DFT results

r²SCAN predicts that a Ga atom (bonded to 5 O; to 6 O without the defect; 3.30 Å from the defect) at an O vacancy (charge 0; the missing O was bonded to 3 Ga; nearest metals Ga at 1.4 Å, Ga at 1.6 Å, Ga at 2.6 Å, Ga at 3.3 Å and Ga at 3.3 Å) in amorphous Ga-Zn oxide (Ga:Zn = 5:1) (remark: such values missed their lab check; a learned potential made the glass; includes a lasting rearrangement of the glass; the sign means little, as η is near 1) has a gallium-71 quadrupolar coupling C_Q of 21.5 MHz and an electric field gradient asymmetry parameter of 0.95.